{"compound": "PdPbKF6", "space_group": "No. 74", "method": "DFT-r2SCAN", "formation enthalpy [eV/atom]": -2.2}